When an In atom (bonded to 5 O; to 6 O without the defect; 2.57 Å from the defect) at an O vacancy holding one H (charge +1; as H on metal; the missing O was bonded to 4 In; nearest metals In at 2.0 Å, In at 2.2 Å, In at 2.4 Å, In at 2.6 Å and In at 3.3 Å) in amorphous indium gallium oxide with an atomic In:Ga ratio of 3:1 is calculated with r²SCAN (remark: not checked against measurements; a learned potential made the glass; without the cell's charged background, about 0.2 eV higher per unit of positive charge; with the core hole its sign may differ), the initial-state contribution to the In 1s binding energy shift from the average over In atoms in the defect-free film is 0.29 eV and the initial-state contribution to the In 1s binding energy shift, referenced to the same atom with no defect present is 0.42 eV. We ran r²SCAN on an In atom (bonded to 4 O; to 5 O without the defect; 2.64 Å from the defect) at an O vacancy holding one H (charge +1; as H on metal; the missing O was bonded to 1 In, 1 Ga and 1 Zn; nearest metals Ga at 1.8 Å, Zn at 2.3 Å, In at 2.6 Å, Ga at 3.2 Å and Zn at 3.3 Å) in amorphous phase of In-Ga-Zn-O with 1:2:1 cation stoichiometry (remark: not checked against measurements; a learned potential made the glass; without the cell's charged background, about 0.2 eV higher per unit of positive charge; with the core hole its sign may differ) and found that its initial-state contribution to the In 1s binding energy shift from the average over In atoms in the defect-free film is 0.83 eV and its initial-state contribution to the In 1s binding energy shift, referenced to the same atom with no defect present is 0.63 eV. We ran r²SCAN on an In atom (with a share of the trapped electrons; neighbours O at 2.13, 2.20, 2.37 and 2.42 Å; nearest metal Zn at 2.82 Å; 5.24 Å from the defect) at interstitial H (charge -1; as a hydroxyl; nearest metals Ga at 2.5 Å, In at 2.7 Å, In at 2.8 Å, In at 3.0 Å and Ga at 3.0 Å) in amorphous phase of In-Ga-Zn-O with 2:3:1 cation stoichiometry (remark: not checked against measurements; a learned potential made the glass; it may ionize in a larger cell; metals trap two of the electrons, and in HSE06 such forms are almost never as stable as charge +1; without the cell's charged background, about 0.2 eV higher per unit of positive charge; with the core hole its sign may differ) and found that its initial-state contribution to the In 1s binding energy shift from the average over In atoms in the defect-free film is 0.12 eV and its initial-state contribution to the In 1s binding energy shift, referenced to the same atom with no defect present is 0.12 eV. We ran r²SCAN on an In atom (bonded to 6 O; to 5 O without the defect; 2.07 Å from the defect) at an O vacancy (charge +2; the missing O was bonded to 3 In and 1 Ga; nearest metals Ga at 1.8 Å, In at 2.1 Å, In at 2.1 Å, In at 2.6 Å and Ga at 3.8 Å) in amorphous indium gallium oxide with an atomic In:Ga ratio of 2:1 (remark: not checked against measurements; a learned potential made the glass; includes a lasting rearrangement of the glass; without the cell's charged background, about 0.2 eV higher per unit of positive charge; with the core hole its sign may differ) and found that its initial-state contribution to the In 1s binding energy shift from the average over In atoms in the defect-free film is -0.04 eV and its initial-state contribution to the In 1s binding energy shift, referenced to the same atom with no defect present is -0.09 eV. We ran r²SCAN on an In atom (bonded to 5 O; to 6 O without the defect; 2.34 Å from the defect) at an O vacancy holding one H (charge -1; as H on metal; the missing O was bonded to 2 In and 2 Zn; nearest metals Zn at 2.1 Å, In at 2.2 Å, In at 2.3 Å, Zn at 2.8 Å and Zn at 3.0 Å) in amorphous indium zinc oxide with an atomic In:Zn ratio of 1:3 (remark: not checked against measurements; a learned potential made the glass; it may ionize in a larger cell; metals trap two of the electrons, and in HSE06 such forms are almost never as stable as charge +1; without the cell's charged background, about 0.2 eV higher per unit of positive charge; with the core hole its sign may differ) and found that its initial-state contribution to the In 1s binding energy shift from the average over In atoms in the defect-free film is 0.31 eV and its initial-state contribution to the In 1s binding energy shift, referenced to the same atom with no defect present is 0.10 eV. When an In atom (bonded to 6 O; 3.16 Å from the defect) at interstitial H (charge +1; as a hydroxyl; nearest metals Ga at 2.4 Å, In at 2.6 Å, Ga at 2.6 Å, In at 2.9 Å and In at 2.9 Å) in amorphous phase of In-Ga-Zn-O with 3:1:1 cation stoichiometry is calculated with r²SCAN (remark: not checked against measurements; a learned potential made the glass; without the cell's charged background, about 0.2 eV higher per unit of positive charge; with the core hole its sign may differ), the initial-state contribution to the In 1s binding energy shift from the average over In atoms in the defect-free film is 0.10 eV and the initial-state contribution to the In 1s binding energy shift, referenced to the same atom with no defect present is 0.15 eV. We ran r²SCAN on an In atom (bonded to 5 O; 2.48 Å from the defect) at an O vacancy (charge +2; the missing O was bonded to 4 In; nearest metals In at 2.4 Å, In at 2.5 Å, In at 2.5 Å, In at 2.7 Å and Zn at 3.5 Å) in amorphous In-Zn oxide (In:Zn = 2:1) (remark: not checked against measurements; a learned potential made the glass; without the cell's charged background, about 0.2 eV higher per unit of positive charge; with the core hole its sign may differ) and found that its initial-state contribution to the In 1s binding energy shift from the average over In atoms in the defect-free film is 0.13 eV and its initial-state contribution to the In 1s binding energy shift, referenced to the same atom with no defect present is -0.02 eV. When an In atom (bonded to 5 O; 3.20 Å from the defect) at interstitial H (charge -1; as a hydroxyl; nearest metals Zn at 2.3 Å, Zn at 2.4 Å, Zn at 2.5 Å, In at 2.5 Å and Zn at 2.8 Å) in amorphous phase of In-Ga-Zn-O with 5:1:6 cation stoichiometry is calculated with r²SCAN (remark: not checked against measurements; a learned potential made the glass; it may ionize in a larger cell; metals trap two of the electrons, and in HSE06 such forms are almost never as stable as charge +1; without the cell's charged background, about 0.2 eV higher per unit of positive charge; with the core hole its sign may differ), the initial-state contribution to the In 1s binding energy shift from the average over In atoms in the defect-free film is -0.09 eV and the initial-state contribution to the In 1s binding energy shift, referenced to the same atom with no defect present is 0.05 eV.